formula & case & functional & remark & result \\
\hline
gas-phase reaction GaH2(NHMe) → GaH2 + NHMe & - & r²SCAN-D4//PBE0-D3(BJ) & not checked against measurements & bond dissociation enthalpy, ΔH_298 342.0 kJ mol⁻¹ \\
gas-phase reaction PtMe2(cod) → PtMe2 + cod & cod: 1,5-cyclooctadiene & r²SCAN-D4//PBE0-D3(BJ) & not checked against measurements & bond dissociation enthalpy, ΔH_298 240.2 kJ mol⁻¹ \\
gas-phase reaction W(CO)4 → W(CO)3 + CO & - & r²SCAN-D4//PBE0-D3(BJ) & this method missed its lab check & bond dissociation enthalpy, ΔH_298 204.9 kJ mol⁻¹ \\
gas-phase reaction SnCl2(NMe2)2 → SnCl(NMe2)2 + Cl & - & ωB97M(2)//PBE0-D3(BJ) & - & bond dissociation enthalpy, ΔH_298 364.0 kJ mol⁻¹ \\
gas-phase reaction Pb(NMe2) → Pb + NMe2 & - & PBE0-D3(BJ) & not checked against measurements; spin-orbit coupling is treated only roughly & bond dissociation enthalpy, ΔH_298 135.1 kJ mol⁻¹; reaction entropy at a temperature of 298 K and a pressure of 1 bar 121 J/(mol K) \\
gas-phase reaction Ta(NtBu)(NEtMe)3 → Ta(NtBu)(NEtMe)2 + NEtMe & - & ωB97M-V//PBE0-D3(BJ) & not checked against measurements & bond dissociation enthalpy, ΔH_298 380.4 kJ mol⁻¹; reaction Gibbs free energy at 298 K and 1 bar 317 kJ mol⁻¹; reaction Gibbs free energy at 500 K and 1 bar 272 kJ mol⁻¹; reaction Gibbs free energy at 700 K and 1 bar 228 kJ mol⁻¹ \\
gas-phase reaction Cu(hfac)(CO) → Cu(hfac) + CO & hfac: hexafluoroacetylacetonato & r²SCAN-D4//PBE0-D3(BJ) & this method missed its lab check & bond dissociation enthalpy, ΔH_298 201.6 kJ mol⁻¹ \\
the gas-phase reaction BiCl2(OSiMe3) → BiCl2 + OSiMe3 & - & CCSD(T)//PBE0-D3(BJ) & not checked against measurements & bond dissociation enthalpy, ΔH_298 332.5 kJ mol⁻¹ \\
gas-phase reaction In(SiH3)3 → In(SiH3)2 + SiH3 & - & ωB97M-V//PBE0-D3(BJ) & not checked against measurements & bond dissociation enthalpy, ΔH_298 257.9 kJ mol⁻¹; reaction Gibbs free energy at 298 K and 1 bar 210 kJ mol⁻¹; reaction Gibbs free energy at 500 K and 1 bar 176 kJ mol⁻¹; reaction Gibbs free energy at 700 K and 1 bar 142 kJ mol⁻¹ \\
gas-phase reaction TiCp2Me2 → TiCp2Me + Me & - & r²SCAN-D4//PBE0-D3(BJ) & - & bond dissociation enthalpy, ΔH_298 171.1 kJ mol⁻¹ \\
gas-phase reaction Ru(dmbd)(CO)3 → Ru(dmbd)(CO)2 + CO & dmbd: 2,3-dimethylbutadiene & ωB97M-V//PBE0-D3(BJ) & this method missed its lab check & bond dissociation enthalpy, ΔH_298 163.2 kJ mol⁻¹; reaction Gibbs free energy at 298 K and 1 bar 114 kJ mol⁻¹; reaction Gibbs free energy at 500 K and 1 bar 79 kJ mol⁻¹; reaction Gibbs free energy at 700 K and 1 bar 45 kJ mol⁻¹ \\
the gas-phase reaction AlMe2(nPr) → AlMe2 + nPr & - & PBE0-D3(BJ) & not checked against measurements & bond dissociation enthalpy, ΔH_298 308.7 kJ mol⁻¹; reaction entropy at a temperature of 298 K and a pressure of 1 bar 174 J/(mol K) \\